Computed values

RuSiO6 (space group P-1)
functional: r²SCAN+rVV10
mass density: 3.61 g cm⁻³
E<sub>hull</sub> (compound itself excluded from the hull): 67 meV per atom
E<sub>coh</sub>: 5.14 eV per atom

CaMn2F6 (space group Ccce)
functional: r²SCAN+U
calculated minimum direct band gap: 4.50 eV

CaCd<sub>7</sub>Al<sub>4</sub>As<sub>4</sub>S<sub>8</sub> (space group R3m), gap: HSE06, wavelength: 589, thickness: 500
functional: r²SCAN+rVV10 with independent particles and HSE06's gap, at long wavelengths
static refractive index in the independent-particle approximation: 2.47
Δn(ω→0) in the IPA: 0.034

Heusler ScNi<sub>2</sub>Sn (space group Fm-3m)
functional: r²SCAN
calculated electronic band gap: 0.00 eV